Computed values

NbSi3C2Ge2 (P3m1)
functional: GFN1-xTB (tight binding)
density of states within about 0.2 eV of the Fermi level: 0.722 states/eV per atom

titanium molybdenum nitride (TiMoN) (I4_1md, No. 109), -2.4% uniaxial strain parallel to [100]
functional: DFT (PBEsol)
density of states within about 0.2 eV of the Fermi level: 0.790 states/eV per atom
energy relative to the unstrained cell: 6.567 meV/atom
uniaxial stress, positive in tension: -7.475 GPa

Sn2Si3Ge5 (R3m), -4.5% uniaxial strain along [1-100], other dimensions held
functional: DFT (PBE)
density of states within about 0.2 eV of the Fermi level: 0.092 states/eV per atom
energy relative to the unstrained cell: 18.11 meV/atom
uniaxial stress, positive in tension: -5.155 GPa

bcc Ta
functional: DFT (PBEsol)
density of states within about 0.2 eV of the Fermi level: 1.294 states/eV per atom
mean Fermi velocity: 6.195 10⁵ m/s

niobium tungsten sulfide (NbWS4), nanosheet, +2.4% equibiaxial in-plane strain
functional: DFT (PBE)
density of states within about 0.2 eV of the Fermi level: 0.415 states/eV per atom
energy relative to the unstrained cell: 15.74 meV/atom
mean in-plane stress, positive in tension: 3.420 N/m

Fe (Fm-3m, No. 225), under biaxial strain of -0.8% in the (001) plane
functional: r2SCAN meta-GGA
remark: doubtful
density of states within about 0.2 eV of the Fermi level: 1.518 states/eV per atom
mean Fermi velocity: 3.910 10⁵ m/s

potassium silver cobalt fluoride (K2AgCoF6) (Fm-3m, No. 225), under biaxial strain of +1% in the (001) plane
functional: r2SCAN meta-GGA
remark: doubtful: the cells may differ in a second way, such as a distortion that only some of them made, so their differences needn't come from the stated change
density of states within about 0.2 eV of the Fermi level: 0.953 states/eV per atom
spin polarisation near the Fermi level: -71.22 %
largest spin moment on one atom: 3.009 μB

Ta-Ni-Al compound TaNiAl2 (I4/mmm, No. 139), under 4.5 GPa pressure
functional: RPBE
density of states within about 0.2 eV of the Fermi level: 0.855 states/eV per atom
mean Fermi velocity: 2.590 10⁵ m/s

silver indium antimonide (Ag3In4Sb) (Pm, No. 6)
functional: DFT (PBE)
density of states within about 0.2 eV of the Fermi level: 0.350 states/eV per atom

D03 Fe3Al
functional: DFT-LDA
density of states within about 0.2 eV of the Fermi level: 0.808 states/eV per atom
mean Fermi velocity: 2.678 10⁵ m/s
spin polarisation near the Fermi level: -46.31 %
shear modulus (Hill average): 85.57 GPa
Young's modulus (Hill average): 225.3 GPa
elastic constant C11: 244.3 GPa
experimental value: Young's modulus 141 GPa (D03, 298 K), C11 170.99 GPa (DO3)

zinc telluride (ZnTe) (P6_3/mmc, No. 194)
functional: PW91
density of states within about 0.2 eV of the Fermi level: 0.285 states/eV per atom
mean Fermi velocity: 5.092 10⁵ m/s

TiGeSi (F222, No. 22), under biaxial strain of -1% in the (001) plane
functional: DFT (PBEsol)
density of states within about 0.2 eV of the Fermi level: 0.366 states/eV per atom
energy relative to the unstrained cell: 2.912 meV/atom
mean in-plane stress, positive in tension: -3.061 GPa

Fe-Co-Ni compound Fe4Co3Ni (Pmm2, No. 25), under biaxial strain of -1% in the (010) plane
functional: DFT (PBEsol)
density of states within about 0.2 eV of the Fermi level: 1.145 states/eV per atom
spin polarisation near the Fermi level: -31.13 %
largest spin moment on one atom: 2.485 μB
mean in-plane stress, positive in tension: -4.617 GPa

Zn-In compound Zn3In2 (R-3m, No. 166)
functional: vdW-DF-C09
density of states within about 0.2 eV of the Fermi level: 0.268 states/eV per atom

chromium niobium oxide (CrNbO4) (I-4m2, No. 119)
functional: DFT (PBE)
remark: doubtful
density of states within about 0.2 eV of the Fermi level: 0.096 states/eV per atom
spin polarisation near the Fermi level: 62.34 %

Mg-Ag-Sn compound Mg2AgSn2 (I4_1/amd, No. 141)
functional: DFT (PBEsol)
density of states within about 0.2 eV of the Fermi level: 0.416 states/eV per atom

tantalum niobium carbide (Ta3Nb2C5) (R-3m, No. 166), under biaxial strain of -1% in the (0001) plane
functional: DFT (PBE)
density of states within about 0.2 eV of the Fermi level: 0.337 states/eV per atom
energy relative to the unstrained cell: 4.376 meV/atom
mean in-plane stress, positive in tension: -6.430 GPa

Pd2Ni2GeSi3 (Pm, No. 6)
functional: DFT (PBEsol)
density of states within about 0.2 eV of the Fermi level: 0.283 states/eV per atom

Pd-Pt-Ni compound PdPtNi6 (Pmm2, No. 25), spin-paired calculation
functional: DFT-LDA
density of states within about 0.2 eV of the Fermi level: 2.854 states/eV per atom

Pb (Fm-3m)
functional: DFT-LDA
density of states within about 0.2 eV of the Fermi level: 0.477 states/eV per atom
mean Fermi velocity: 14.59 10⁵ m/s

Mn6Cu2CO (P4/mmm)
functional: r2SCAN meta-GGA
density of states within about 0.2 eV of the Fermi level: 0.315 states/eV per atom
spin polarisation near the Fermi level: -15.57 %
largest spin moment on one atom: 3.584 μB

Ta-Nb-Mo compound TaNbMo4 (F-43m, No. 216)
functional: r2SCAN meta-GGA
density of states within about 0.2 eV of the Fermi level: 1.029 states/eV per atom

lanthanum manganese aluminum oxide (La2MnAlO6) (R-3, No. 148)
functional: DFT (PBE)
density of states within about 0.2 eV of the Fermi level: 0.304 states/eV per atom
spin polarisation near the Fermi level: 100 %
largest spin moment on one atom: 3.571 μB

Cu (Fm-3m)
functional: r2SCAN meta-GGA
density of states within about 0.2 eV of the Fermi level: 0.286 states/eV per atom
mean Fermi velocity: 11.39 10⁵ m/s
shear modulus (Hill average): 57.54 GPa
Young's modulus (Hill average): 154.4 GPa
Poisson's ratio (Hill average): 0.342
longitudinal speed of sound in a polycrystal: 5.098 km/s
experimental value: shear modulus 46 GPa (99.90% pure), Young's modulus 120 GPa (hard drawn), Poisson's ratio 0.36 (298 K), longitudinal speed of sound 5010 m/s, or 5.01 km/s (298 K, rolled)